Computed values

At the r2SCAN level, KTlGeTe5 (space group I4/mcm) shows a shear modulus μ of 10 GPa and an E of 26 GPa.